Q: What does r²SCAN give for LiCmP4O12 in No. 15?
A: The average atomic basin volume of lithium from Bader analysis is 3.1 Å³, the average QTAIM atomic volume of Cm is 16.8 Å³, the average atomic basin volume of phosphorus from Bader analysis is 2.8 Å³ and the average atomic basin volume of oxygen from Bader analysis is 16.2 Å³.

Task: estimate the r²SCAN result for Er3Cu4Sn4 in C2/m.
Answer: n(Sn 5p) per atom summed over filled states 3.2 and band center ε_5p − EF of occupied Sn states -2.88 eV

Task: estimate the r²SCAN result for Y2CdGe2 in No. 127.
Answer: ωp 2.93 eV, r.m.s. Fermi speed 5.18 ×10⁵ m/s, figure of merit ρ0λ 31.4 ×10⁻¹⁶ Ω m², lowest Drude plasma frequency 2.68 eV, maximum plasma energy ħω_p 3.38 eV and figure of merit ρλ along the optimal transport axis 21.9 ×10⁻¹⁶ Ω m²

Task: estimate the r²SCAN result for BaPb(BO3)2 in No. 148.
Answer: in-plane (ab) hole effective mass 3.4 m₀ and hole effective mass along the c axis 7.5 m₀

Q: What does HSE give for Sr2SnF8 in No. 8?
A: The theoretical energy gap is 6.70 eV.

Task: estimate the r²SCAN+rVV10 result for alumohydrocalcite (CaAl2(CO3)2(OH)4·4H2O).
Answer: average QTAIM charge of Ca 1.67 e, average QTAIM charge of Al 2.60 e, average QTAIM charge of H 0.64 e, average QTAIM charge of C 2.38 e and average QTAIM charge of O -1.38 e

Q: What does r²SCAN give for LaMg4Ni2 in P42/mnm?
A: The Mg–Ni nearest-neighbor distance is 2.68 angstrom and the La–Ni nearest-neighbor distance is 2.84 angstrom.

Q: What does r²SCAN give for NiRhPt in No. 63?
A: The resistivity–mean free path product along the worst axis is 9.08 ×10⁻¹⁶ Ω m² and the degree of spin polarization of the current is 17 %.

Task: estimate the HSE result for CaLa3VO8 in No. 63.
Answer: theoretical minimum vertical gap between the valence and conduction bands 3.97 eV and theoretical band gap in the presence of spin-orbit coupling 3.94 eV

Q: What does r²SCAN give for Ba2InAl in No. 38?
A: The n(Al 3p) per atom summed over filled states is 2.8 and the band center ε_3p − EF of occupied Al states is -1.37 eV.

Task: estimate the r²SCAN result for D019 Fe3Ge in P63/mmc.
Answer: L* 79, CIE 1976 a* coordinate -1, color parameter b* 1 and C*ab 1

Task: estimate the r²SCAN result for La2Ni4AlSi3 in No. 115.
Answer: rigidity modulus 53.6 GPa, Young's modulus of elasticity 141 GPa, Poisson's ratio 0.31, volumetric mass density 6.33 g/cm3, inverse volume compressibility 125 GPa and AU 0.75

Task: estimate the r²SCAN result for alpha-PbGe4O9.
Answer: formation energy relative to the convex hull 23 meV/atom, cohesive energy 4.87 eV per atom, volumetric mass density 5.93 g/cm3 and formation energy with SOC -1.706 eV per atom
Experimentally, PbGe4O9 (otjisumeite) has a density of 5.77 g/cm³ (single crystal, calculated from X-ray cell).

Q: What does r²SCAN give for SrBi2OsO8 in No. 65?
A: The electron mass parallel to the b-axis is 0.27 m₀, the electron effective mass me* along the a direction is 0.55 m₀ and the conduction-band effective mass along c is 0.57 m₀.

Task: estimate the r²SCAN shifted to the HSE06 gap result for CuHgSeCl in No. 55.
Answer: refractive index along the a axis at 589 nm 2.98, RI at 589 nm (along b) 3.35 and refractive index along the c axis at 589 nm 2.59

Task: estimate the r²SCAN result for Pd5AgAu4 in No. 123.
Answer: bulk modulus K 164 GPa